Calculated properties

HgMg2 in Pnma, crystal structure from r2SCAN, cell edges b, a, c in order of increasing length by DFT-PBEsol → ballistic conductance per unit area across the (001) plane 0.622 ×10¹⁵ S/m², ballistic conductance per unit area across the (100) plane 0.613 ×10¹⁵ S/m², ballistic conductance per unit area across the (010) plane 0.592 ×10¹⁵ S/m², ballistic conductance per unit area across the (110) plane 0.637 ×10¹⁵ S/m², ballistic conductance per unit area across the (101) plane 0.610 ×10¹⁵ S/m², ballistic conductance per unit area across the (011) plane 0.617 ×10¹⁵ S/m²
O–P bond scission of PO* to O* + P* over the Si termination of NiSi2(111) by RPBE//rev-vdW-DF2 (remark: not checked against measurements) → reaction energy at infinite separation of the adsorbed species 0.01 eV
the reaction CH2CCH* → CHCCH* + H* on Mo(111) by harmonic transition-state theory on rev-vdW-DF2 (remark: this method missed its lab check on barriers) → log10(k_1/s⁻¹), forward step, T = 200 °C 7.3, log10(k_1/s⁻¹), forward step, T = 300 °C 8.3, log10(k_1/s⁻¹), forward step, T = 400 °C 9.0, base-10 logarithm of the per-site reverse rate constant in s⁻¹ at 300 °C and unit coverages 6.5
CH2N(ads) → CH2(ads) + N(ads) on Al-terminated Al3Ti(110) by harmonic transition-state theory on optB88-vdW//rev-vdW-DF2 (remark: the same calculation in rev-vdW-DF2 missed its lab check on barriers) → log10(k_1/s⁻¹), forward step, T = 200 °C 2.2, log10(k_1/s⁻¹), forward step, T = 300 °C 4.1, log10(k_1/s⁻¹), forward step, T = 400 °C 5.5, base-10 logarithm of the per-site reverse rate constant in s⁻¹ at 300 °C and unit coverages 0.0
the reaction SiCl2I2* → SiClI2* + Cl* on Si-terminated Mo3Si(110) by harmonic transition-state theory on optB88-vdW//rev-vdW-DF2 (remark: the same calculation in rev-vdW-DF2 missed its lab check on barriers; the barrier may be too low, as DFT didn't follow the whole path) → log10(k_1/s⁻¹), forward step, T = 200 °C 8.5, log10(k_1/s⁻¹), forward step, T = 300 °C 9.2, log10(k_1/s⁻¹), forward step, T = 400 °C 9.7, base-10 logarithm of the per-site reverse rate constant in s⁻¹ at 300 °C and unit coverages 5.6, log10 of the reactive sticking coefficient at 300 °C 0.0
reaction Ti(CH3CH(CH3)O)3(NH)* → Ti(CH3CH(CH3)O)3N* + H* on N/Ti-terminated TiN(100) by r2SCAN+rVV10//rev-vdW-DF2 (remark: the same calculation in rev-vdW-DF2 missed its lab check) → forward barrier E_a,fwd, referenced to the adsorbed reactant 1.50 eV
rutile TiO2 with 2 Zn for Ti and 4 Ta for Ti in 12 formula units, lowest arrangement found, stress-free, space group Cmm2, the ideal rutile cell's axes a ≤ b, single domain at 0 K and fixed strain by r2SCAN+rVV10 with PBEsol's Born charges and ε∞ (remark: this method missed its lab check; undoped rutile TiO2 comes out much too soft) → avg. static dielectric constant κ 70.0, static relative permittivity along the a axis 79.4, static relative permittivity along the b axis 79.4, c-axis static κ 51.4
decomposition of H2O* to OH* + H* over silicon-terminated tetragonal MoSi2(112) with preadsorbed oxygen (14.5 atoms/nm²), surface cell area 1.24 nm² by rev-vdW-DF2 (remark: the layer has a lower arrangement that the search missed; the barrier may be too high, as the path starts above the reactants' lowest state; the surface itself rearranges; the layer rearranges into a higher form than its reference, and a lower one may exist; may include a further rebuilding of the surface) → length of the breaking O-H bond in the transition state 1.18 Å, transition-state imaginary-mode wavenumber with immobile slab atoms, sign dropped 973 cm^-1, net atomic Bader charges summed over the adsorbate in the transition state -0.31 e, ZPE(TS) − ZPE(reactant state) -0.17 eV
C2H4 on the bare CoSi2(111) surface, terminated by a complete Si-Co-Si trilayer, adsorbed without dissociation, 0.91/nm² by r2SCAN+rVV10 (remark: distant slab atoms move, so it may depend on the cell's size) → q_ads (Bader, net) -1.20 e, work function shift upon adsorption -0.48 eV
4H-SiC, O substitutional on C (OC), lowest-energy structure taken separately for each charge by DD-r2SCAN (remark: not checked against measurements) → lowest eigenvalue of the elastic dipole tensor in charge state +1, with the Fermi level at the VBM (positive for lattice expansion) -6.0 eV, intermediate principal double-force moment of the defect (elastic dipole, positive = expansive), charge +1, Fermi level at the top of the valence band -0.8 eV, maximum eigenvalue of the elastic dipole tensor P_ij for q = +1 and E_F = E_VBM (positive = expansive) 12.6 eV
amorphous InGaZnO4, O atom (bonded to 1 In, 1 Ga and 1 Zn; 3.51 Å from the defect) at an O vacancy (charge +2; the missing O was bonded to 2 In and 1 Ga; nearest metals In at 2.3 Å, In at 2.5 Å, Ga at 3.0 Å, In at 3.2 Å and Ga at 3.4 Å) by DFT (r2SCAN) (remark: not checked against measurements; a learned potential made the glass; without the cell's charged background, about 0.2 eV higher per unit of positive charge; with the core hole its sign may differ) → initial-state O 1s core-level shift (CLS) from the mean O binding energy in the defect-free film -0.14 eV, initial-state O 1s core-level binding energy shift relative to the same atom in the defect-free structure 0.10 eV
gas-phase reaction TeH(vinyl) → TeH2 + C2H2 by PBE0-D3(BJ) → magnitude of the imaginary frequency at the transition state 123 cm^-1, C-H distance of the breaking bond at the TS 1.096 Å, Te-C distance of the breaking bond at the TS 4.340 Å, Te···H separation in the TS structure for the nascent bond 3.003 Å
rutile SnO2 in P42/mnm, Y on Sn's site, charge -1, atom: O with 2 Sn at 2.00 to 2.02 Å and 1 Y at 2.21 Å, 2.2 Å from the defect by HSE06 ΔSCF on r2SCAN geometries (remark: such values missed their lab check) → O 1s BE shift vs. pristine crystal -0.93 eV
Dy-doped, O-deficient tetragonal Hf0.5Zr0.5O2 (P42/nmc) with Dy on 6.25% of cation sites and compensating vacancies on 1.56% of O sites, unstressed, disorder represented by a single Hf15Zr15Dy2O63 quasirandom cell by hybrid DFT (HSE06) (remark: not checked against measurements; 4f levels left out) → calculated VBM–CBM gap (counting any defect levels) 5.8 eV
sinoite (Si2N2O), H–vacancy complex (H_i–Va_O), charge -2, spin 1/2, about C1 symmetry, nucleus: Si with 1 O at 1.64 Å and 3 N at 1.70 to 1.74 Å, 4.66 Å from the atom with the most spin by hybrid DFT (HSE06) → spin-up minus spin-down electron count in the atom's Voronoi cell 0.013 electrons, spin-up minus spin-down s occupation in the atom's PAW sphere 0.003 electrons, site-projected net spin of p character (PAW sphere) 0.004 electrons, d contribution to the site's PAW-sphere spin magnetisation 0.002 electrons
otherwise hydrogen-terminated Si(110) surface, band of the Si-H stretch of SiH bonded to three Si (3 modes per cell) at the reacting site after the step BH3(g) → BH2* + H* (at two bonded surface atoms (bare Si and bare Si)), cell area 1.3 nm² by DFT-PBEsol (remark: not checked against measurements; the product may have lower forms; rough, from few k-points) → total in-plane IR intensity per cell (both components added) 160 km/mol
the reaction H2O* → OH* + H* on Ir(111) by rev-vdW-DF2 (remark: this method missed its lab check) → forward barrier E_a,fwd, referenced to the adsorbed reactant 0.79 eV, apparent activation barrier, referenced to the gas-phase reactant 0.26 eV
gaseous Al(SiMe3)Cl, name: chloro(trimethylsilyl)aluminium by ωB97X-D3(BJ) → q_Hirshfeld(Al) 0.23 e, Hirshfeld charge on the trimethylsilyl ligand 0.01 e, q_Hirshfeld(Cl) -0.25 e, spin population (Hirshfeld) of the aluminum atom 0.70, Hirshfeld spin population on the trimethylsilyl ligand 0.23, spin population (Hirshfeld) of the chlorine atom 0.07
CH3CH2CH* decomposition to CH3CH2C* + H* over Mo/N-terminated β-Mo2N(001) by harmonic transition-state theory on rev-vdW-DF2 (remark: this method missed its lab check on barriers) → log10(k_1/s⁻¹), forward step, T = 200 °C 13.0, log10(k_1/s⁻¹), forward step, T = 300 °C 13.1, log10(k_1/s⁻¹), forward step, T = 400 °C 13.1, base-10 logarithm of the per-site reverse rate constant in s⁻¹ at 300 °C and unit coverages 6.9
β-Ga2O3 in C2/m, Co on Ga's site, charge -1, spin 3/2, on the Ga site with 6 O at a mean 2.00 Å, about Cs symmetry, nucleus: O with 2 Ga at 1.81 Å and 1 Co at 2.00 Å, 2.0 Å from the atom with the most spin by r2SCAN on HSE06 geometries (remark: in a test radical the isotropic part was over 25% off the all-electron value) → ¹⁷O isotropic hyperfine coupling constant -20.6 MHz, anisotropic ¹⁷O hyperfine coupling constant b (A∥ = a + 2b) -1.72 MHz
Pca2₁ HfO2 with 3.12% Sr on cation sites, compensated by vacancies on 1.56% of O sites, (111) epitaxial film, -3% biaxial strain, alloy modeled by one Hf31SrO63 SQS, polarization reversal of 32 formula units along the lowest path found without constraints by HSE06 on r2SCAN+rVV10 geometries → calculated VBM–CBM gap (at the transition state) 5.3 eV
NbAs in I41md, freestanding 0.69 nm (100) film, [010] transport, 4 ML slab, 300 K by RPBE on rescaled r2SCAN geometries (remark: not checked against measurements; a slightly lower magnetic state may exist) → ballistic Landauer conductance per width 4.22 G₀/nm, ballistic conductance per unit cross-sectional area 0.468 ×10¹⁵ S/m², (G_bal/A)/(G_bal/A)_bulk 8.75, electrical conductivity normalized to the bulk value for the same constant relaxation time 4.11
surface reaction CNH_ads → CN_ads + H_ads on single-crystal Ru(0001) by harmonic transition-state theory on optB88-vdW//rev-vdW-DF2 (remark: the same calculation in rev-vdW-DF2 missed its lab check on barriers) → log10(k_1/s⁻¹), forward step, T = 200 °C 5.4, log10(k_1/s⁻¹), forward step, T = 300 °C 6.8, log10(k_1/s⁻¹), forward step, T = 400 °C 7.9, base-10 logarithm of the per-site reverse rate constant in s⁻¹ at 300 °C and unit coverages 4.0
amorphous SiO2 with 4.1 OH per nm², reacted Hf(NEt2)4 (turned into C16H41HfN4 (with H from the slab, on O)), coverage 0.34 per nm² by r2SCAN on r2SCAN+rVV10 geometries (remark: one small patch, and a learned potential made the glass; the surface is metastable, as it has a lower form; other products may be lower) → adsorption-induced vacuum level shift ΔE_vac (relative to the surface without adsorbate) -0.52 eV